Calculated properties

Crystal & Symmetry & Functional & Formation enthalpy [eV atom⁻¹] \\
\hline
RuCuZnGa & Pmmm & r2SCAN & -0.2 \\